Computed values

Crystal, Symmetry, System, Functional, Theoretical E_g (direct) [eV]
(10-10)-oriented Na2ThF6 surface, "P321, #150", film thickness 10.4 Å, r2SCAN+SOC, 7.246
Li2ZrF6, P-31m, "(11-20) surface, 7.5 Å film", HISS, 7.493